DFT results

NiPd<sub>2</sub>Al<sub>3</sub> [P4/mmm]; DFT (r2SCAN); nickel electric field gradient (V<sub>zz</sub>): -0.31 ×10²¹ V/m²; EFG asymmetry parameter η at the Ni site: 0.00; magnitude of C<sub>Q</sub>(Ni): 1.20 MHz; highest-frequency Ni NQR line: 0.598 MHz; palladium electric field gradient (V<sub>zz</sub>): 1.20 ×10²¹ V/m²; EFG asymmetry parameter η at the Pd site: 0.00
Sc<sub>2</sub>BiSe [R-3m]; DFT (r2SCAN); modulus of rigidity: 44.5 GPa; Young's modulus of elasticity: 111 GPa; Poisson's ratio: 0.25; theoretical density: 6.66 g/cm³; bulk modulus (K): 73.3 GPa; elastic anisotropy index Aᵁ: 0.78
Cu<sub>2</sub>MnAsO<sub>6</sub> [P1]; r2SCAN+U; hole mass 10° off the c-axis: 2.6 m₀; effective mass of holes at 14° to the a-axis: 3.4 m₀; hole mass 9° off the (010) normal: 16 m₀
Pd<sub>2</sub>CrSe<sub>4</sub> [P4<sub>1</sub>22]; DFT (r2SCAN); bulk modulus B: 89 GPa
Li<sub>4</sub>ThSe<sub>4</sub> [C2/m]; DFT (r2SCAN); theoretical direct gap E<sub>g</sub>,dir with spin-orbit coupling included: 2.58 eV
NaMo<sub>3</sub>O<sub>4</sub>(PO<sub>4</sub>)<sub>3</sub> [P-1]; r2SCAN+U; effective mass of holes at 2° to the a-axis: 2.1 m₀; effective mass of holes at 6° to the b-axis: 43 m₀
SrFeAl<sub>4</sub> [Pmma]; DFT (r2SCAN); theoretical electronic band gap: 0.00 eV
Ta<sub>4</sub>Nb<sub>2</sub>W<sub>5</sub> [P-1]; DFT (r2SCAN); reflectivity at 450 nm: 52 %; reflectivity at 550 nm: 54 %; reflectivity at 633 nm: 57 %; reflectivity at 650 nm: 58 %